Computed values

| Formula | Case | Functional | Remark | Result |
|---|---|---|---|---|
| rearranged form of amorphous SiO2 with F | one impact of a neutral 50 eV Ar atom, incident at 30° from the normal, on a line that passes 1.22 Å from F at the top and 0.88 Å from O 3.1 Å below the top, slab at 0 K, depths below the host's highest atom, negative above it | r²SCAN molecular dynamics | one trajectory, not a mean; a learned potential made the glass | slab kinetic energy at 199 fs 17.33 eV; slab kinetic energy at 240.5 fs 16.69 eV; slab kinetic energy at 322.9 fs 13.33 eV |
| aminated monoclinic HfO2(001), with 3.8 bridging NH2 and 3.8 bridging OH per nm², after adding 3.8 HF per nm² | one impact of a neutral 50 eV Ar atom, incident at 90° to the surface plane, undeflected path 0.12 Å from F and 1.94 Å from Hf, respectively 0.3 Å above and 0.8 Å below the highest host atom, depth positive below that atom, target temperature 0 K | r²SCAN molecular dynamics | the total energy wasn't well conserved; one trajectory, not a mean | slab kinetic energy at 0.8 fs 0.00 eV; slab kinetic energy at 5 fs 0.00 eV; slab kinetic energy at 9.2 fs 0.00 eV; slab kinetic energy at 13.4 fs 0.38 eV; slab kinetic energy at 17.8 fs 8.63 eV; slab kinetic energy at 18.8 fs 12.75 eV |